DFT results

the first transition state in the aqueous cleavage of the Si-Si bond of SiH3-SiH3 (a cluster model of silicon) by HF, 3 further explicit waters, etchant at 1 mol/L, associative path; at this point: Si-F forms and 2 H transfers
functional: B3LYP-D4/C-PCM
r(Si–Si_leaving): 2.342 Å
magnitude of the imaginary frequency ν‡: 203 cm-1
d(Si–F) of the forming bond: 1.985 Å
∠(incoming group···central atom–leaving group): 91 °

amorphous phase of In-Ga-Zn-O with 2:1:1 cation stoichiometry, Ga atom (bonded to 4 O; 2.57 Å from the defect) at an O vacancy (charge +2; the missing O was bonded to 2 In and 2 Ga; nearest metals In at 2.2 Å, In at 2.5 Å, Ga at 2.5 Å, Ga at 2.6 Å and In at 3.0 Å)
functional: DFT-r2SCAN
remark: not checked against measurements; a learned potential made the glass; includes a lasting rearrangement of the glass; without the cell's charged background, about 0.2 eV higher per unit of positive charge; with the core hole its sign may differ
initial-state Ga 1s core-level shift (CLS) from the mean Ga binding energy in the defect-free film: 0.38 eV
initial-state chemical shift of the Ga 1s XPS binding energy from the same atom's defect-free value: 0.48 eV

C2H4 adsorbed on bare CoSi2(111), ending in a Si-Co-Si trilayer, coverage 0.91 per nm², intact
functional: r2SCAN+rVV10
remark: distant slab atoms move, so it may depend on the cell's size
net charge of the adsorbed species by Bader partitioning: -1.20 e
adsorption-induced work function change: -0.48 eV

gas-phase oxidative-addition pathway from Rh(CH₂CHCH₂)(CO)₂ + H₂O to RhH(CH₂CHCH₂)(OH)(CO)₂
functional: ωB97X-D3(BJ)
remark: a species has a lower, rearranged form
separation in the product of the oxygen and hydrogen atoms whose bond was cleaved: 2.53 Å
BO_Mayer(O–H) of the broken bond in the product: 0.03
product Rh-O bond length (bond formed by the reaction): 2.02 Å
Rh-O Mayer BO (bond formed, product): 0.78
product Rh-H bond length (bond formed by the reaction): 1.56 Å
Rh-H Mayer BO (bond formed, product): 0.84

gas-phase reaction ScCp2(NEtMe) → ScCp2 + NEtMe
functional: a collision-limit estimate on r2SCAN-D4//PBE0-D3(BJ)
remark: not checked against measurements
maximum possible log10 k∞ at 200 °C, k∞ in s⁻¹: -11.6
maximum possible log10 k∞ at 300 °C, k∞ in s⁻¹: -6.0
maximum possible log10 k∞ at 400 °C, k∞ in s⁻¹: -2.0

gas-phase reaction GeBr4 + HF → GeFBr3 + HBr
functional: ωB97M(2)//PBE0-D3(BJ)
remark: not checked against measurements; the barrier from the reactants' complex may be much higher
apparent enthalpy barrier of the single step at 298 K, relative to infinitely separated reactants: 125.1 kJ/mol

V_O near the Al₂O₃/Si(001) interface, 3.8 Å into the amorphous Al2O3 from interface 2, the lower (001) face of Si against Al2O3, at a site bonded to 3 Al, Fermi level at the VBM of Si, against O2 molecules
functional: DFT-r2SCAN
remark: one site in one model; includes a wider rearrangement of the stack; not checked against measurements
formation energy for a defect charge of 0: 6.07 eV

electron-induced heterolytic dissociation LaCl₃(PH₃) → LaCl₃⁻ + PH₃⁺ in the gas phase
functional: B2GP-PLYP-D3(BJ)//ωB97X-D3(BJ)
remark: not checked against measurements
thermochemical threshold at 0 K: 9.02 eV